Calculated properties

* (111) surface of iridium with 25% of its fcc hollows occupied by oxygen in a 2×2 superstructure, Ru atom (in C14H17Ru; bonded to 10 C) of the adsorbed product of the step Ru(EtCp)2 → C14H17Ru* + H* (Ru(EtCp)2 dissociates at a C-H bond of an ethyl's CH3), coverage 0.98 per nm²: PBEsol ΔSCF on r²SCAN+rVV10 geometries (remark: its lab check passed, but had no case like this; its calibration, in a metal, may not carry over; the product may have lower forms; less sure for a transition metal in a compound) Ru 3d5/2 core-electron binding energy (CEBE) from E$_{F}$ on a scale anchored to one measured line 279.83 eV